Calculated properties

| Formula | Symmetry | System | Method | Calculated E_gap [eV] | measured |
|---|---|---|---|---|---|
| Mo2SSe3 | P-3m1 | +0.8% biaxial strain in the (0001) plane | PBE+D3(BJ) | 0.4 | - |
| cubic Tl₂HgBiF₆ | Fm3̄m, #225 | - | revTPSS | 0.0 | - |
| rhombohedral CuInTe₂ | R3m, #160 | - | GGA-PBEsol | 0.0 | CuInTe2 (chalcopyrite, I-42d): band gap = 0.95 eV (298 K) |
| tetragonal Ba₂FeNbO₆ | P4/mmm, #123 | relaxed from orthorhombic Amm2 | DFT-LDA | 0.0 | - |